amorphous SiO<sub>2</sub> surface with 4.1 OH groups per nm², band of the Si-O stretch of OH bonded to Si (mixed with the motion of the slab's own bonds; the lower in wavenumber of 2 such; 4 modes per cell) at the reacting site before the step O-H* + SiMe3(NEt2) → O-SiMe2(NEt2)* + CH4, slab model with a cell area of 1.5 nm²
functional: rev-vdW-DF2
remark: one small patch, and a learned potential made the glass
average length of the stretching bonds: 1.635 Å

H-terminated Si(111) (apart from the reaction site), band of the symmetric Si-H stretch of SiH2 bonded to two Si (one mode per cell) at the reacting site after the step Si2H6(g) → Si2H5* + H* (at two neighbouring top atoms (bare Si and bare Si)), slab model with a cell area of 1.2 nm²
functional: DFT (PBEsol)
remark: the product may have lower forms
average length of the stretching bonds: 1.504 Å